Calculated properties

DFT-r2SCAN predicts that hexagonal AlN (P6<sub>3</sub>mc, #186) (hexagonal wurtzite, uniaxial [2-1-10] tension superimposed on a constant hydrostatic tensile preload of 2 GPa, other stresses relaxed, stress and strain zeroed after preloading) has a d(Al–N) of the most stretched bond at tensile strain ε = 12.5% of 1.976 angstrom, a d(Al–N) of the most stretched bond at tensile strain ε = 15% of 1.994 angstrom, a d(Al–N) of the most stretched bond at tensile strain ε = 17.5% of 2.006 angstrom, a d(Al–N) of the most stretched bond at tensile strain ε = 18.2% of 2.006 angstrom and a d(Al–N) of the most stretched bond at tensile strain ε = 18.8% of 2.006 angstrom.